theta-MnN (space group I4/mmm, #139) was studied in AM05, where its magnetic moment equals 0.00 μB per atom. GaZnTiCa (space group F-43m, #216) (with the lattice vectors of CaScZnGa) was studied in r2SCAN+SOC, where its magnetic moment equals 0.35 μB per atom. NiMoCoAl (space group Pmmm, #47) was studied in LDA, where its magnetic moment equals 0.18 μB per atom. Ni2FeMn3 (space group P4/mmm, #123) ((110) in-plane biaxial strain of -3%) was studied in BLYP (remark: doubtful: the cells may be in different spin or electronic states, so their differences needn't come from the stated change), where its magnetic moment equals 1.96 μB per atom. VCsS2 (space group C2/c, #15) (uniaxial [010] strain of -3%, laterally clamped) was studied in HSE, where its magnetic moment equals 0.00 μB per atom. Within WC, Ir2FeTa (space group I-4m2, #119) (with the lattice vectors of CrFeIr2) is found to have a magnetic moment of 0.16 μB per atom. Within r²SCAN, Co2AuLa (space group R3m, #160) is found to have a magnetic moment of 0.70 μB per atom. Within rVV10, MnScAsO (space group P4/nmm, #129) is found to have a magnetic moment of 0.39 μB per atom.